Computed values

formula; case; functional; remark; oxygen-17 quadrupolar coupling C_Q [MHz]
amorphous InGaZnO4; "O atom (bonded to 1 In and 2 Zn; to 2 In and 2 Zn without the defect; 2.67 Å from the defect) at interstitial H (charge -1; as H on metal; nearest metals Zn at 1.8 Å, In at 1.8 Å, In at 2.6 Å, In at 3.2 Å and Ga at 3.3 Å)"; LAK on r²SCAN geometries; "such values missed their lab check; a learned potential made the glass; usually not the lowest form at this charge; includes a lasting rearrangement of the glass"; 3.95